Simulation summary

With PET-OMat-S+D3(BJ) (machine-learned potential), we obtain for AgGeP (space group R3m) a lowest ω_opt(Γ) (< 0 if imaginary) of 61.06 cm-1.

Calculations on InAlAsSb (space group R3m) with PBEsol yield a lowest ω_opt(Γ) (< 0 if imaginary) of 32.02 cm-1.